Simulation summary

| Formula | Symmetry | Method | Result |
|---|---|---|---|
| AcTiO3 | R-3m | r²SCAN+U | calculated band-gap energy 0.42 eV |
| KHCO3 (potassium acid carbonate) | P-1 | a fit to the RPA's screening (on r²SCAN's bands) | inverse screening length 1.44 Å⁻¹ |
| LuGaO2 | P63mc | DFT-r2SCAN | mass density 7.13 g/cm3; cohesive energy per atom 5.63 eV/atom |
| Ti2Si | Pnma | DFT-PBE | volume per atom 15.9 Å^3/atom |
| Ge3N4 (trigermanium tetranitride) | P-3m1 | DFT-r2SCAN | total magnetic moment per atom 0.00 Bohr magnetons per atom |
| CuAu3S2 | C2/c | DFT-r2SCAN | ΔHf -0.13 eV/atom |
| Cs5S2Cl | Pna21 | r²SCAN+rVV10 | energy relative to competing phases 34 meV atom⁻¹ |
| Cs2Mg4SiSb2 | I4/mmm | DFT-r2SCAN | K0 24 GPa |
| CrHf2O6 | P42/mnm | DFT-PBE | calculated band-gap energy 0.00 eV |
| RuAsTe | P21/c | DFT-r2SCAN | volume per atom 19.9 Å^3/atom |
| LiLaMgSb2 | P3m1 | DFT-r2SCAN | mass density 4.78 g/cm3; energy relative to competing phases 11 meV atom⁻¹; cohesive energy per atom 3.49 eV/atom |
| K4Fe3F12 | R-3m | DFT-PBE | calculated minimum direct band gap 0.13 eV |
| PtTl3I | Pm-3m | DFT-HSE06 | calculated band-gap energy 0.00 eV |
| MnNiRhGe | F-43m | DFT-r2SCAN | largest site-resolved magnetic moment 3.80 μ_B; spontaneous magnetization 1.09 T; Fermi-level spin polarization magnitude 53 %; lowest energy among non-FM spin configurations, referenced to FM 38 meV per magnetic atom |
| Li3CrH5 | P4/mbm | DFT-r2SCAN | volume per atom 8.1 Å^3/atom |
| Th3Ir2AgGa3 | P-62m | DFT-r2SCAN | volume per atom 21.2 Å^3/atom |